First-principles data

1. LuTa$_{2}$N$_{2}$ in P$\bar{3}$m1: r2SCAN meta-GGA density 14.33 g/cm³, energy above competing phases 139 meV/atom, cohesive energy 7.27 eV/atom, states at Fermi level 0.53 per eV per atom
2. Hf$_{2}$Te in C2/m: r2SCAN meta-GGA density 11.15 g/cm³, energy above competing phases 18 meV/atom, cohesive energy 5.56 eV/atom, states at Fermi level 0.59 per eV per atom
3. KI in P6$_{3}$/mmc: r2SCAN meta-GGA formation energy -1.69 eV per atom [expt.: KI (Fm-3m): formation enthalpy -78.88 kcal/mol (298 K)]
4. MgGa$_{4}$Al$_{7}$Nb$_{3}$O$_{24}$ in Cm: r2SCAN meta-GGA shear modulus 91 GPa, Young's modulus 231 GPa
5. CeV$_{4}$O$_{12}$ in Pbcn: r2SCAN meta-GGA frequency of the strongest infrared line 785 cm⁻¹, strength of the strongest infrared line 8946 km/mol per formula unit, strength per volume of all the infrared lines 101.98 km/mol per Å³, share of the strongest infrared line in the strength of all 30 %, highest vibration at Γ, without the longitudinal shift 1022 cm⁻¹
6. ordered In$_{0.25}$Al$_{0.75}$Sb(100) slab in P$\bar{4}$3m: r2SCAN+rVV10 surface energy 0.93 J/m²
7. Ag2MgGeTe4 in Pc: AMSET without the carriers' screening of phonons (r2SCAN's bands fitted to HSE06's, with spin-orbit coupling) share of polar phonons in the pure crystal's scattering of holes at 900 K 91 %, ratio of the best axis's peak power factor with holes at 900 K by AMSET to the worst axis's at that doping 1.1, peak power factor with holes at 900 K by AMSET along the best axis 15.1 μW/(cm K²), conductivity with 10¹⁹ holes per cm³ at 900 K by AMSET 25 S/cm, mobility with 10¹⁹ holes per cm³ at 900 K by AMSET 16 cm²/(V s)
8. L12 ZrAl3 in Pm-3m: r2SCAN meta-GGA bulk modulus 111 GPa
9. Ag$_{2}$PdO$_{3}$(11$\bar{2}$3) slab in R3c: r2SCAN meta-GGA (remark: may be polar) surface energy 0.89 J/m²
10. Cu(BF$_{4}$)F in P4/n: HSE06, on the structure from r2SCAN+U+rVV10, of the electrons alone, at long wavelengths birefringence 0.073, refractive index 1.462
11. Mg2BiI in I-42d: r2SCAN meta-GGA bulk modulus 24 GPa
12. Be4AlAsSe4 in I-4: r2SCAN meta-GGA formation energy -0.78 eV per atom
13. Al$_{2}$SiSe in I$\bar{4}$2d: DD-r2SCANH with spin-orbit coupling excess of the least direct gap over the band gap by DD-r2SCANH 0.16 eV
14. In2HfO5 in Pnma: HSE06 hybrid DFT computed band gap 3.14 eV
15. HfTiNb$_{2}$O$_{6}$N$_{2}$ in P$\bar{1}$: r2SCAN meta-GGA electronic permittivity by r2SCAN 7.27
16. Heusler Ni$_{2}$ZnGe: r2SCAN meta-GGA formation energy -0.21 eV per atom
17. Tl$_{3}$PbZrTe$_{4}$I in P4$_{1}$: HSE06 hybrid DFT computed band gap 1.22 eV
18. TiN: linear response in r2SCAN electron-phonon coupling λ 0.75
19. AuO(102) slab in P4$_{2}$/mmc: r2SCAN meta-GGA surface energy 0.21 J/m²
20. Ga$_{4}$SnO$_{8}$ in C2/m, temperature: 300: r2SCAN meta-GGA lattice thermal conductivity in its best direction at 300 K by the Boltzmann equation in r2SCAN 20.09 W/(m K), mean lattice thermal conductivity with one isotope of each element at 300 K by the Boltzmann equation in r2SCAN 13.74 W/(m K), share of the heat-carrying phonons' scattering that is by four-phonon collisions at 300 K by the Boltzmann equation in r2SCAN 5.0 %, free path beyond which half of the heat is carried at 300 K by the Boltzmann equation in r2SCAN 53.6 nm, lattice thermal conductivity along a at 300 K by the Boltzmann equation in r2SCAN 8.71 W/(m K), lattice thermal conductivity along b at 300 K by the Boltzmann equation in r2SCAN 20.09 W/(m K)
21. TlInSe$_{2}$ in R$\bar{3}$m: derived from AMSET without the carriers' screening of phonons (r2SCAN's bands fitted to HSE06's, with spin-orbit coupling), and from the phonons' Boltzmann equation (r2SCAN+rVV10) peak figure of merit with electrons at 300 K for the calculated lattice 0.20
22. MgAl2SiP4 in Pmc21: r2SCAN meta-GGA shear modulus 44 GPa, Young's modulus 113 GPa
23. FeB$_{2}$ in P6/mmm: r2SCAN, quasi-harmonic to first order mean linear thermal expansion at 300 K by r2SCAN 7.6 10⁻⁶/K, mean linear thermal expansion from 300 to 1000 K by r2SCAN 9.2 10⁻⁶/K, mean Grüneisen parameter at 300 K by r2SCAN 1.31, thermal pressure coefficient at 300 K by r2SCAN 4.40 MPa/K
24. ordered InAs$_{0.5}$P$_{0.5}$ in P$\bar{4}$m2, temperature: 300: Boltzmann equation in PET-MAD, on a structure that the potential relaxed and DFT didn't share of the lattice thermal conductivity that is tunnelling between modes at 300 K by the Boltzmann equation in a learned potential 0.10 %, share of the heat-carrying phonons' scattering that is by four-phonon collisions at 300 K by the Boltzmann equation in a learned potential 23.5 %, free path beyond which half of the heat is carried at 300 K by the Boltzmann equation in a learned potential 1066.1 nm, lattice thermal conductivity along a at 300 K by the Boltzmann equation in a learned potential 39.26 W/(m K), lattice thermal conductivity along b at 300 K by the Boltzmann equation in a learned potential 39.26 W/(m K), lattice thermal conductivity along c at 300 K by the Boltzmann equation in a learned potential 36.52 W/(m K)